{"formula": "alpha-cristobalite SiO2 (101) surface carrying 4.9 × 10¹⁴ single silanols/cm²", "case": "band of the C-C stretch of CH3 bonded to C (the lower in wavenumber of 2 such; 2 modes per cell) at the reacting site after the step O-SiMe3* + [AlMe2(OiPr)]2 → O-Al2Me3(OiPr)2* + SiMe4 (earlier: SiMe3(NMe2) binds at O-H and loses NMe2 as HNMe2), lateral cell size 1.6 nm²", "xc": "r2SCAN+rVV10", "remark": "not checked against measurements; the product may have lower forms", "per-cell infrared absorption intensity for light polarized normal to the surface [km/mol]": 2.4}